{"formula": "RuCpEt(CO)2 adsorbed on bare TiN(100)", "case": "coverage 0.86 per nm², intact", "xc": "r2SCAN+rVV10", "net Bader charge on the adsorbate [e]": -1.21, "work function change on adsorption [eV]": 0.18}
{"formula": "WF6 adsorbed on Si-terminated tetragonal WSi2(112)", "xc": "detailed balance with unit sticking on RPBE//rev-vdW-DF2", "remark": "the same calculation in rev-vdW-DF2 missed its lab check on binding energies", "log10 of the desorption rate constant in s⁻¹ (200 °C)": 13.0, "log10 of the desorption rate constant in s⁻¹ (300 °C)": 13.3, "log10 of the desorption rate constant in s⁻¹ (400 °C)": 13.5}